First-principles data

strontium orthogermanate (Fddd) (under uniaxial strain of +0.8% in the [100] direction) was studied in DFT (r2SCAN), where its elastic strain energy equals 0.322 meV atom⁻¹ and its longitudinal stress in uniaxial tension (+) or compression (−) equals 0.970 GPa.
Within DFT (r2SCAN), HfTi2Pt4Sb4 (Ama2) is found to have a formation energy per atom of -0.92 eV per atom.
K2Li2SrP2 (R-3m) (-3% biaxial strain in the (0001) plane, other dimensions held) was studied in vdW-DF-cx, where its theoretical bandgap energy equals 0.00 eV.
ZrSnPtS6 (P3m1) ((0001) in-plane biaxial strain of +1%) was studied in PET-MAD-S 1.6+D3(BJ) (machine-learned potential), where its V/N equals 21.4 Å3/atom.
Within rev-vdW-DF2, MgGe2 (P4_2/mnm) is found to have a theoretical bandgap energy of 0.00 eV.
C22H12S2 (P2_1) (+4.5% shear, axes [010] and [100]) was studied in SCC-DFTB+LJ (tight binding) (remark: doubtful: the cells may differ in a second way, such as a distortion that only some of them made, so their differences needn't come from the stated change), where its theoretical bandgap energy equals 1.77 eV.
Sr2AlNbO6 (P4/mmm) (P4/mmm order with 33% unlike pairs) was studied in revTPSS, where its theoretical bandgap energy equals 0.57 eV.
La2Au6Al (P-3m1) was studied in DFT (r2SCAN), where its V/N equals 21.7 Å3/atom.
K3Ni2ZnF9 (P6_3/mmc) was studied in DFT (r2SCAN), where its highest spin magnetic moment among all atomic sites equals 1.750 μ_B.
MgTiRh4Zn2 (P4/mmm) (ordered, space group P4/mmm, 33% unlike pairs) was studied in N12, where its theoretical bandgap energy equals 0.00 eV.
Within PET-OMat-S (machine-learned potential), Be5Fe (F-43m) is found to have a V/N of 8.3 Å3/atom.
TiMo5NiPt (Pmm2) was studied in DFT (PBEsol), where its near-Fermi-level density of states (DOS, window half-width ≈ 0.2 eV) equals 1.144 states/eV per atom.
Within hybrid DFT (HSE06), TiAgAl (P63/mmc) is found to have a near-Fermi-level density of states (DOS, window half-width ≈ 0.2 eV) of 0.674 states/eV per atom, a VRH shear modulus G of 63.59 GPa, an isotropic Young's modulus in the Voigt–Reuss–Hill (VRH) scheme of 162.0 GPa, a C11 of 232.2 GPa, a C12 of 81.51 GPa and a C13 of 64.68 GPa.
Within GW (G₀W₀@r2SCAN), GeI3 (R-3) is found to have a theoretical bandgap energy of 3.91 eV.
Within hybrid DFT (HSE06), Y2TeO6 (I-42m) is found to have a theoretical bandgap energy of 4.06 eV.
Within PET-OMAD-S (machine-learned potential), Zr3Ru3Si2Ge (P-6) is found to have an E − E(P-62m order, 50% unlike pairs) of -49.18 meV atom⁻¹.